Simulation summary

| Compound | Symmetry | Case | Theory | Defect formation enthalpy ΔH_f [eV] |
|---|---|---|---|---|
| W3TaSe7Te | P3m1 | neutral vacancy on the Se sublattice (site 6 of 7), 48-atom cell, chemical potentials of the pure elements | r2SCAN+rVV10 | 3.6 |
| Ti4Mo3Al9 | P4/mmm | neutral Mo vacancy (site 2 of 2), 32-atom cell, from the pure elements | MACE-MPA-0 (machine-learned potential) | 1.4 |